{"formula": "monoclinic InAlN2", "sg": "Cm", "case": "substitutional B on the Al site (BAl) (site 2 of 3), sublattice concentration 1/8", "xc": "DFT-r2SCAN", "substitution energy E_sub [eV]": 1.8}
{"formula": "orthorhombic Ti2WMoTe8", "sg": "Pmm2", "case": "substitutional Ta on the Mo site (TaMo), sublattice concentration 1/4", "xc": "rVV10", "substitution energy E_sub [eV]": -0.4}
{"formula": "triclinic In6Al2N5P3", "sg": "P1", "case": "substitutional Co on the Al site (CoAl) (next to 1 N), sublattice concentration 1/4", "xc": "MACE-MPA-0 (machine-learned potential)", "substitution energy E_sub [eV]": 2.0}
{"formula": "orthorhombic Pb3SnS2Se2", "sg": "Pmm2", "case": "substitutional P on the Se site (PSe) (next to 6 Pb), sublattice concentration 1/8", "xc": "MACE-MPA-0 (machine-learned potential)", "substitution energy E_sub [eV]": 1.7}
{"formula": "cubic TiIrCoAl", "sg": "F-43m", "case": "substitutional Mn on the Ir site (MnIr), sublattice concentration 1/8", "xc": "DFT-PBEsol", "substitution energy E_sub [eV]": 1.1}
{"formula": "VMo2S4", "sg": "P-1", "case": "Ti substituting for V, 1 in 4", "xc": "MACE-MPA-0 (machine-learned potential)", "substitution energy E_sub [eV]": -1.0}
{"formula": "Zr5Sb3As", "sg": "P63/mcm", "case": "In substituting for Sb, 1 in 12", "xc": "optPBE-vdW", "remark": "doubtful: it includes the strain energy of another functional's geometry", "substitution energy E_sub [eV]": 0.4}
{"formula": "tetradymite-type Sb2SeTe2", "sg": "R-3m", "case": "Ca substituting for Sb, 1 in 14", "xc": "DFT (LDA)", "remark": "doubtful: it includes the strain energy of another functional's geometry", "substitution energy E_sub [eV]": -2.8}